HSE06 gives a vacancy on the Al sublattice in α-Al$_2$O$_3$ in #167 (charge -1, spin 1, about C1 symmetry, nucleus: Al with 6 O at 1.84 to 1.99 Å, 1.87 Å from the atom with the most spin, mean of 2 alike) (remark: the isotropic part lacks core polarization) an a$_{iso}$(²⁷Al) of -9.90 MHz and a ²⁷Al dipolar hyperfine coupling b (A$_∥$ = a$_{iso}$ + 2b) of 0.65 MHz.